According to PBEsol ΔSCF on r2SCAN+rVV10 geometries, a surface Pd atom (bonded to 9 Pd, and to Mo of the adsorbate; level with the adsorbate-free surface's top heavy atom; one of 2 alike) beside the adsorbed product of the step MoCl5 → MoCl4* + Cl* on adsorbate-free Pd (111) facet (coverage 0.95 × 10¹⁴ cm⁻²) (remark: its lab check passed, but had no case like this; may be in another magnetic state; the product may have lower forms) has a Pd 3d5/2 BE (vs. E_F, one-point calibration to experiment) of 334.79 eV and a Pd 3d5/2 binding energy shift relative to the substrate peak of -0.29 eV.